At the LDA level, IrSn2 (Fm-3m) shows a density of states N(E) averaged over approximately EF ± 0.4 eV of 0.458 states/eV per atom.
According to HSE06+D3(BJ), a neutral Se-site vacancy (site 2 of 6) in S2Se6TaW3 (P3m1) (36-atom cell) (remark: doubtful: the average over energy may be far from the value at the Fermi level itself, and can even change the other way) has a density of states N(E) averaged over approximately EF ± 0.4 eV of 0.151 states/eV per atom.
According to PBEsol, P substituting for B in β-WB (Cmcm) (12.5% P) has a density of states N(E) averaged over approximately EF ± 0.4 eV of 0.373 states/eV per atom.
According to vdW-DF2, a neutral O interstitial defect in In2Pd9Y (P4/mmm) (24-atom cell) has a density of states N(E) averaged over approximately EF ± 0.4 eV of 0.624 states/eV per atom.
At the PBEsol level, a neutral Al-on-Cu antisite (next to 3 Ag, 6 Al, 2 Cu and 3 Ni) in AgAl2Cu4Ni (R3m) (32-atom cell) shows a density of states N(E) averaged over approximately EF ± 0.4 eV of 0.307 states/eV per atom.
At the r2SCAN+SOC level, Al3Ge2NiY3 (P31m) shows a density of states N(E) averaged over approximately EF ± 0.4 eV of 0.431 states/eV per atom.
At the PBEsol level, a neutral In-site vacancy (site 1 of 4) in In5Te8Zn (C2) (28-atom cell) shows a density of states N(E) averaged over approximately EF ± 0.4 eV of 0.253 states/eV per atom.
At the HSE12s level, a neutral Sn interstitial in AuSn2Zr6 (P31m) (27-atom cell) shows a density of states N(E) averaged over approximately EF ± 0.4 eV of 0.571 states/eV per atom.
At the r2SCAN level, a neutral Zn-on-Si antisite in Ni9Si2Zn (P4/mmm) (48-atom cell) shows a density of states N(E) averaged over approximately EF ± 0.4 eV of 0.659 states/eV per atom, a spin polarization ratio near the Fermi energy of -45.81 %, a M_tot per cell of 10.31 μB and a maximum local spin moment of 0.478 μB.
According to r2SCAN, a neutral P-site vacancy (next to 3 Ti and 3 V) in C2P2TiV3 (P3m1) (32-atom cell) has a density of states N(E) averaged over approximately EF ± 0.4 eV of 0.467 states/eV per atom.
At the HSE06 level, Au at the Cu position in CuSb3Zr5 (P63/mcm) (1 in 4) shows a density of states N(E) averaged over approximately EF ± 0.4 eV of 0.435 states/eV per atom.
At the r2SCAN level, Mo3S7SeTi (Pm) shows a density of states N(E) averaged over approximately EF ± 0.4 eV of 0.292 states/eV per atom.
According to HSE03, HfMo3Se2Te6 (P3m1) has a density of states N(E) averaged over approximately EF ± 0.4 eV of 0.177 states/eV per atom.
According to HSE06, AsOSc2 (R-3m) has a density of states N(E) averaged over approximately EF ± 0.4 eV of 0.317 states/eV per atom, an arithmetic mean of the Voigt and Reuss shear moduli of 65.71 GPa, a polycrystalline Young's modulus (Hill) of 167.1 GPa, a C11 of 187.6 GPa, a C12 of 88.35 GPa and a C13 of 82.67 GPa.
At the r2SCAN level, In at the Ga position in CGaNb2 (R-3m) (1 in 7) shows a density of states N(E) averaged over approximately EF ± 0.4 eV of 0.462 states/eV per atom.
According to r2SCAN+D3(BJ)-ATM, AlGa3La2Rh4 (C222) has a density of states N(E) averaged over approximately EF ± 0.4 eV of 0.519 states/eV per atom.